First-principles data

Bi₂ScGaO₆ (space group P2₁/c, No. 14) by DFT (r2SCAN) → 11 component of the elastic stiffness tensor in Voigt notation 269 GPa, 12 component of the elastic stiffness tensor in Voigt notation 139 GPa, 13 component of the elastic stiffness tensor in Voigt notation 133 GPa, 22 component of the elastic stiffness tensor in Voigt notation 252 GPa, 23 component of the elastic stiffness tensor in Voigt notation 127 GPa, 33 component of the elastic stiffness tensor in Voigt notation 268 GPa
Zr₄Co₃Rh (space group Pm, No. 6) by DFT (r2SCAN) → 46 component of the elastic stiffness tensor in Voigt notation 2.0 GPa
Cr₃RhS₆ (space group R3̄, No. 148) by DFT (r2SCAN) → 11 component of the elastic stiffness tensor in Voigt notation 150 GPa, 12 component of the elastic stiffness tensor in Voigt notation 41.0 GPa, 13 component of the elastic stiffness tensor in Voigt notation 54.8 GPa, 33 component of the elastic stiffness tensor in Voigt notation 140 GPa, 44 component of the elastic stiffness tensor in Voigt notation 67.7 GPa, 14 component of the elastic stiffness tensor in Voigt notation -4.2 GPa
C₂₀H₁₄N₂ (space group P1̄, No. 2) by r2SCAN+rVV10 → 11 component of the elastic stiffness tensor in Voigt notation 22.3 GPa, 12 component of the elastic stiffness tensor in Voigt notation 19.3 GPa, 13 component of the elastic stiffness tensor in Voigt notation 10.5 GPa, 22 component of the elastic stiffness tensor in Voigt notation 29.4 GPa, 23 component of the elastic stiffness tensor in Voigt notation 8.4 GPa, 33 component of the elastic stiffness tensor in Voigt notation 13.3 GPa
Ba₂Y₃S₆ (space group C2/m, No. 12) by r2SCAN+rVV10 → 46 component of the elastic stiffness tensor in Voigt notation 15.1 GPa
Dy₅Ni₂Sb (space group I4/mcm, No. 140) by DFT (r2SCAN) → 11 component of the elastic stiffness tensor in Voigt notation 96.3 GPa, 12 component of the elastic stiffness tensor in Voigt notation 58.4 GPa, 13 component of the elastic stiffness tensor in Voigt notation 57.1 GPa, 33 component of the elastic stiffness tensor in Voigt notation 82.9 GPa, 44 component of the elastic stiffness tensor in Voigt notation 36.4 GPa, 66 component of the elastic stiffness tensor in Voigt notation 23.7 GPa
CuAlCOCl₄ (space group P1̄, No. 2) by r2SCAN+rVV10 → 45 component of the elastic stiffness tensor in Voigt notation 0.2 GPa, 46 component of the elastic stiffness tensor in Voigt notation 0.7 GPa, 56 component of the elastic stiffness tensor in Voigt notation -2.0 GPa
(C₂H₆OS)(CHBr₃) (space group Cc, No. 9) by r2SCAN+rVV10 → 11 component of the elastic stiffness tensor in Voigt notation 19.2 GPa, 12 component of the elastic stiffness tensor in Voigt notation 6.3 GPa, 13 component of the elastic stiffness tensor in Voigt notation 11.3 GPa, 22 component of the elastic stiffness tensor in Voigt notation 13.9 GPa, 23 component of the elastic stiffness tensor in Voigt notation 7.1 GPa, 33 component of the elastic stiffness tensor in Voigt notation 11.2 GPa
CaCu₄Si₂ (space group Cmmm, No. 65) by DFT (r2SCAN) → 44 component of the elastic stiffness tensor in Voigt notation 68.4 GPa, 55 component of the elastic stiffness tensor in Voigt notation 32.3 GPa, 66 component of the elastic stiffness tensor in Voigt notation 76.2 GPa
La₂Pt₃AuGa₄ (space group P4̄m2, No. 115) by DFT (r2SCAN) → 11 component of the elastic stiffness tensor in Voigt notation 164 GPa, 12 component of the elastic stiffness tensor in Voigt notation 77.1 GPa, 13 component of the elastic stiffness tensor in Voigt notation 117 GPa, 33 component of the elastic stiffness tensor in Voigt notation 152 GPa, 44 component of the elastic stiffness tensor in Voigt notation 34.4 GPa, 66 component of the elastic stiffness tensor in Voigt notation 3.7 GPa
Ba₂Pd₅In₄ (space group Fmmm, No. 69) by DFT (r2SCAN) → 44 component of the elastic stiffness tensor in Voigt notation 19.9 GPa, 55 component of the elastic stiffness tensor in Voigt notation 40.7 GPa, 66 component of the elastic stiffness tensor in Voigt notation 19.3 GPa
Ba(PF₆)F (space group P1̄, No. 2) by DFT (r2SCAN) → 44 component of the elastic stiffness tensor in Voigt notation 16.9 GPa, 55 component of the elastic stiffness tensor in Voigt notation 13.4 GPa, 66 component of the elastic stiffness tensor in Voigt notation 11.3 GPa, 14 component of the elastic stiffness tensor in Voigt notation 0.1 GPa, 15 component of the elastic stiffness tensor in Voigt notation -2.5 GPa, 16 component of the elastic stiffness tensor in Voigt notation -2.6 GPa
Bi₂MgS₄ (space group C2/m, No. 12) by DFT (r2SCAN) → 44 component of the elastic stiffness tensor in Voigt notation 1.5 GPa, 55 component of the elastic stiffness tensor in Voigt notation 25.0 GPa, 66 component of the elastic stiffness tensor in Voigt notation 32.1 GPa, 15 component of the elastic stiffness tensor in Voigt notation -2.2 GPa, 25 component of the elastic stiffness tensor in Voigt notation 2.1 GPa, 35 component of the elastic stiffness tensor in Voigt notation 1.0 GPa
MoRhPd (space group I4mm, No. 107) by DFT (r2SCAN) → 11 component of the elastic stiffness tensor in Voigt notation 416 GPa, 12 component of the elastic stiffness tensor in Voigt notation 81.3 GPa, 13 component of the elastic stiffness tensor in Voigt notation 196 GPa, 33 component of the elastic stiffness tensor in Voigt notation 341 GPa, 44 component of the elastic stiffness tensor in Voigt notation 128 GPa, 66 component of the elastic stiffness tensor in Voigt notation 62.0 GPa
Sc6As3SeS2 (space group C2/m) by DFT (r2SCAN) → 44 component of the elastic stiffness tensor in Voigt notation 87.4 GPa, 55 component of the elastic stiffness tensor in Voigt notation 54.8 GPa, 66 component of the elastic stiffness tensor in Voigt notation 52.2 GPa, 15 component of the elastic stiffness tensor in Voigt notation 16.9 GPa, 25 component of the elastic stiffness tensor in Voigt notation -8.1 GPa, 35 component of the elastic stiffness tensor in Voigt notation -6.0 GPa
Ti₃RuO₈ (space group Immm, No. 71) by DFT (r2SCAN) → 11 component of the elastic stiffness tensor in Voigt notation 437 GPa, 12 component of the elastic stiffness tensor in Voigt notation 152 GPa, 13 component of the elastic stiffness tensor in Voigt notation 206 GPa, 22 component of the elastic stiffness tensor in Voigt notation 505 GPa, 23 component of the elastic stiffness tensor in Voigt notation 32.4 GPa, 33 component of the elastic stiffness tensor in Voigt notation 472 GPa
Sc₃ZrPd₄ (space group R3̄m, No. 166) by DFT (r2SCAN) → 11 component of the elastic stiffness tensor in Voigt notation 174 GPa, 12 component of the elastic stiffness tensor in Voigt notation 100 GPa, 13 component of the elastic stiffness tensor in Voigt notation 91.9 GPa, 33 component of the elastic stiffness tensor in Voigt notation 175 GPa, 44 component of the elastic stiffness tensor in Voigt notation 36.6 GPa, 14 component of the elastic stiffness tensor in Voigt notation -2.3 GPa
LuNiGe2 (space group Immm) by DFT (r2SCAN) → 44 component of the elastic stiffness tensor in Voigt notation 66.6 GPa, 55 component of the elastic stiffness tensor in Voigt notation 46.0 GPa, 66 component of the elastic stiffness tensor in Voigt notation 61.7 GPa
Na₂SrMg(PO₄)₂ (space group C2/c, No. 15) by DFT (r2SCAN) → 44 component of the elastic stiffness tensor in Voigt notation 57.4 GPa, 55 component of the elastic stiffness tensor in Voigt notation 54.4 GPa, 66 component of the elastic stiffness tensor in Voigt notation 62.5 GPa, 15 component of the elastic stiffness tensor in Voigt notation -7.9 GPa, 25 component of the elastic stiffness tensor in Voigt notation 1.2 GPa, 35 component of the elastic stiffness tensor in Voigt notation -5.9 GPa
MgGaAlTe₂Se₂ (space group C2, No. 5) by r2SCAN+rVV10 → 46 component of the elastic stiffness tensor in Voigt notation -0.2 GPa
Sr₂CrHfO₆ (space group I4/m, No. 87) by r2SCAN+U → 11 component of the elastic stiffness tensor in Voigt notation 307 GPa, 12 component of the elastic stiffness tensor in Voigt notation 107 GPa, 13 component of the elastic stiffness tensor in Voigt notation 108 GPa, 33 component of the elastic stiffness tensor in Voigt notation 337 GPa, 44 component of the elastic stiffness tensor in Voigt notation 92.4 GPa, 66 component of the elastic stiffness tensor in Voigt notation 129 GPa
Mn₂AuGa (space group P4/mmm, No. 123) by DFT (r2SCAN) → 11 component of the elastic stiffness tensor in Voigt notation 163 GPa, 12 component of the elastic stiffness tensor in Voigt notation 55.0 GPa, 13 component of the elastic stiffness tensor in Voigt notation 93.8 GPa, 33 component of the elastic stiffness tensor in Voigt notation 146 GPa, 44 component of the elastic stiffness tensor in Voigt notation 73.8 GPa, 66 component of the elastic stiffness tensor in Voigt notation 47.1 GPa
Mg2PdBi2 (space group Ibam) by DFT (r2SCAN) → 44 component of the elastic stiffness tensor in Voigt notation 17.2 GPa, 55 component of the elastic stiffness tensor in Voigt notation 11.5 GPa, 66 component of the elastic stiffness tensor in Voigt notation 12.5 GPa
ScMoAl (space group Imma, No. 74) by DFT (r2SCAN) → 44 component of the elastic stiffness tensor in Voigt notation 89.5 GPa, 55 component of the elastic stiffness tensor in Voigt notation 74.8 GPa, 66 component of the elastic stiffness tensor in Voigt notation 55.5 GPa